Crystal & Case & Method & Remark & Result \\
\hline
amorphous In-Zn-O with In:Zn = 1:3 & O atom (bonded to 4 Zn; 3.91 Å from the defect) at interstitial H (charge +1; as a hydroxyl; nearest metals Zn at 2.4 Å, Zn at 2.4 Å, Zn at 2.5 Å, Zn at 2.9 Å and Zn at 2.9 Å) & LAK on r2SCAN geometries & such values missed their lab check; a learned potential made the glass & electric quadrupole coupling constant C_Q of the O-17 nucleus 2.11 MHz \\
amorphous In-Ga-O with In:Ga = 1:1 & O atom (bonded to 1 In and 2 Ga at 1.83 to 2.05 Å), defect-free, melt-quenched sample 4 & DFT (r2SCAN) & such values missed their lab check; a learned potential made the glass & electric quadrupole coupling constant C_Q of the O-17 nucleus 5.86 MHz; quadrupolar asymmetry parameter η$_Q$ 0.15 \\
amorphous phase of In-Ga-Zn-O with 5:1:3 cation stoichiometry & O atom (bonded to 3 In at 1.99 to 2.11 Å), defect-free, melt-quenched sample 4 & HSE06 on r2SCAN geometries & such values missed their lab check; a learned potential made the glass & electric quadrupole coupling constant C_Q of the O-17 nucleus -4.23 MHz \\
amorphous phase of In-Ga-Zn-O with 1:3:2 cation stoichiometry & O atom (bonded to 2 Ga and 1 Zn; 3.41 Å from the defect) at an O vacancy holding one H (charge -1; as H on metal; the missing O was bonded to 2 Ga and 1 Zn; nearest metals Zn at 1.2 Å, Ga at 1.8 Å, Ga at 2.2 Å, Zn at 3.1 Å and Zn at 3.6 Å) & DFT (r2SCAN) & such values missed their lab check; a learned potential made the glass; metals trap two of the electrons, and in HSE06 such forms are almost never as stable as charge +1; includes a lasting rearrangement of the glass & electric quadrupole coupling constant C_Q of the O-17 nucleus 4.92 MHz; quadrupolar asymmetry parameter η$_Q$ 0.50 \\
amorphous phase of InGaZnO$_4$ (270 K/ps quench) & O atom (bonded to 2 In and 1 Ga; 2.88 Å from the defect) at interstitial H (charge -1; as a hydroxyl; nearest metals In at 2.7 Å, In at 2.8 Å, Ga at 3.2 Å, In at 3.5 Å and Zn at 3.5 Å) & HSE06 on r2SCAN geometries & such values missed their lab check; a learned potential made the glass; it may ionize in a larger cell; metals trap two of the electrons, and in HSE06 such forms are almost never as stable as charge +1 & electric quadrupole coupling constant C_Q of the O-17 nucleus 5.12 MHz \\
amorphous In-Ga-Zn oxide (In:Ga:Zn = 1:4:1) & O atom (neighbours Ga at 1.86 Å (which has 3 O), Ga at 1.87 Å (4 O), In at 2.33 Å (5 O), In at 2.47 Å (6 O); 2.11 Å from the defect) at an O vacancy holding one H (charge +1; as H on metal; the missing O was bonded to 1 In and 2 Ga; nearest metals Ga at 1.7 Å, Ga at 1.9 Å, In at 2.2 Å, Ga at 3.4 Å and In at 3.4 Å) & HSE06 on r2SCAN geometries & such values missed their lab check; a learned potential made the glass & electric quadrupole coupling constant C_Q of the O-17 nucleus -3.94 MHz; quadrupolar asymmetry parameter η$_Q$ 0.35 \\
amorphous phase of In-Ga-Zn-O with 1:1:2 cation stoichiometry & O atom (bonded to 2 Ga and 1 Zn at 1.84 to 2.04 Å), defect-free, melt-quenched sample 3 & DFT (r2SCAN) & such values missed their lab check; a learned potential made the glass & electric quadrupole coupling constant C_Q of the O-17 nucleus 5.01 MHz; quadrupolar asymmetry parameter η$_Q$ 0.49 \\
amorphous Ga-Zn-O with Ga:Zn = 1:5 & O atom (bonded to 3 Zn at 1.85 to 1.95 Å), defect-free, melt-quenched sample 1 & DFT (r2SCAN) & such values missed their lab check; a learned potential made the glass & electric quadrupole coupling constant C_Q of the O-17 nucleus 4.70 MHz; quadrupolar asymmetry parameter η$_Q$ 0.15 \\